Formula	Symmetry	Case	Theory	Remark	Result
SrNi2Si2 (101) surface	I4/mmm	thickness t = 7.5 Å	HISS	-	DOS within ~0.2 eV of EF 0.340 states/eV per atom
CrRh3	P63/mmc	(0001) surface, 6.3 Å film	mBEEF	doubtful	DOS within ~0.2 eV of EF 1.271 states/eV per atom; spin polarization P close to the Fermi level 45.32 %; maximum local spin moment 3.495 Bohr magnetons
CaRuSn (100) surface	P4/nmm	thickness t = 9.0 Å	r2SCAN+rVV10	-	DOS within ~0.2 eV of EF 0.539 states/eV per atom
Zr2Co3Al (10-10) surface	P63/mmc	thickness t = 8.7 Å	LDA	-	DOS within ~0.2 eV of EF 1.113 states/eV per atom
Li2BaCd2Ge2 (10-11) surface	R-3m	thickness t = 11.7 Å	LDA	-	DOS within ~0.2 eV of EF 0.240 states/eV per atom
Hf2Zr2NbN5	Imm2	-	GGA-PBEsol	-	DOS within ~0.2 eV of EF 0.361 states/eV per atom; Voigt–Reuss–Hill shear modulus 160.5 GPa; Young's modulus E in the Hill approximation 405.3 GPa; ν_VRH 0.263; vL (polycrystal) 6.977 km/s; vt (polycrystal) 3.957 km/s
LiMoOsAl	F-43m	(110) surface, 4.3 Å film	vdW-DF-cx	-	DOS within ~0.2 eV of EF 0.991 states/eV per atom
MgZrNi2	Fm-3m	(110) surface, 4.4 Å film	BEEF-vdW	-	DOS within ~0.2 eV of EF 0.950 states/eV per atom
ScTiSi	P4/nmm	(001) surface, 21.5 Å film	vdW-DF-cx	-	DOS within ~0.2 eV of EF 0.826 states/eV per atom
AgCu4	I4/mmm	-	r²SCAN	-	DOS within ~0.2 eV of EF 0.286 states/eV per atom
PtNb2Te6	C2/m	2D slab, 2L	BEEF-vdW	-	DOS within ~0.2 eV of EF 0.273 states/eV per atom
L12 PtNi3	-	-	HISS	-	DOS within ~0.2 eV of EF 0.289 states/eV per atom; spin polarization P close to the Fermi level -17.55 %; maximum local spin moment 0.945 Bohr magnetons
Ta2NbWC4	P4mm	(110) surface, 6.6 Å film	HSE	-	DOS within ~0.2 eV of EF 0.296 states/eV per atom
AmCl3	P63/m	-	GGA-PBEsol	doubtful	DOS within ~0.2 eV of EF 1.858 states/eV per atom; spin polarization P close to the Fermi level 100 %
Hf2ZrC2N	P-3m1	(11-20) surface, 4.9 Å film	GGA-PBEsol	-	DOS within ~0.2 eV of EF 0.454 states/eV per atom
Nb5V	C2/m	(110) surface, 12.2 Å film	r2SCAN+SOC	-	DOS within ~0.2 eV of EF 1.236 states/eV per atom